Simulation summary

* reaction Ti(CH3CH(CH3)O)4* + H* → Ti(CH3CH(CH3)O)3* + CH3CH(CH3)OH* on Al-terminated γ-TiAl(110): harmonic transition-state theory on RPBE//rev-vdW-DF2 lg(kf/s⁻¹) at 200 °C, site-normalised, unit coverages -2.8, lg(kf/s⁻¹) at 300 °C, site-normalised, unit coverages 0.3, lg(kf/s⁻¹) at 400 °C, site-normalised, unit coverages 2.5, log10 kb (s⁻¹ per site, unit coverages) at 300 °C 1.8
* single tin adatom on an unsupported perfect monolayer of h-BN, adsorbed state, 72-atom supercell of the sheet: r2SCAN+rVV10 ε_HOMO relative to E_vac on the atom's side -4.07 eV, ε_LUMO relative to E_vac on the atom's side -2.42 eV
* the reaction CH2C(O)CHC(C)O* → CH2C(O)CC(C)O* + H* on Mo(321): rev-vdW-DF2 r(C···H) of the scissile bond in the transition structure 1.61 Å, ν‡ (magnitude of the imaginary frequency, fixed slab) 1034 cm^-1, Q_ads^TS (Bader, net) -3.01 e, ZPE correction to Ea,fwd -0.20 eV
* WS2, recoiling S atom, 2H polytype, bonded to 3 W, 150-atom cell at 0 K, at r2SCAN+rVV10's lattice, kicked about 3° off the line of one of its bonds, towards that neighbour, 3° from pointing at a bonded neighbour, 47° from the c axis, on a line that passes 0.1 Å from the W atom 2.4 Å ahead: r2SCAN molecular dynamics (remark: not checked against measurements; from the kinematics of one head-on collision with a free atom) minimum xenon ion kinetic energy to reach the recoil threshold for any stable defect 26.0 eV, minimum incident electron energy to transfer the threshold displacement energy (any surviving defect) 200 keV